First-principles data

| Formula | Space group | Case | Functional | Theoretical HOMO-LUMO energy gap ΔE_HL [eV] |
|---|---|---|---|---|
| Cl₈Hg₂PdTl₂ | C2/m, #12 | Ca-on-Tl substitution, 1 in 4 | GGA-PBEsol | 0.000 |